the reaction Ru(cymene)(chd)* → Ru(cyclo[C(CH(CH3)2)CHCHC(CH2)CHCH])(chd)* + H* on Ru(0001) precovered with 5.7 NH per nm², 1.59 nm² cell, chd: 1,3-cyclohexadiene, cymene: p-cymene / optB88-vdW//rev-vdW-DF2 (remark: the same calculation in rev-vdW-DF2 missed its lab check on clean surfaces' barriers; any barrier to entering the layer is left out) / Ea,app (from the gas-phase reactant) -0.45 eV
surface reaction BH3_ads → BH2_ads + H_ads on Mo(110) with 6.2 × 10¹⁴ cm⁻² of preadsorbed Br, in-plane cell area 1.12 nm² / rev-vdW-DF2 (remark: this method missed its lab check on clean surfaces' barriers; any barrier to entering the layer is left out) / Ea,app (from the gas-phase reactant) -2.16 eV